According to r2SCAN, Ta on the Al site at the coincidence interface between RuAl(110) and Ti-terminated TiN(111) (minimum-energy site, areal solute density 1/1.64 nm⁻², commensurate 13:21 surface cells, θ = 11.3°, ε(TiN) = 1.7%, -1.2%) (remark: an idealized interface, with no sites tried inside the TiN) has a distance from the Ta solute to the nearest Ru atom of 2.59 Å, a distance from the Ta solute to the nearest Al atom of 2.92 Å, an atoms-in-molecules (AIM) charge of the Ta solute atom of 1.39 e and a Voronoi polyhedral volume of the Ta solute atom of 14.2 Å3.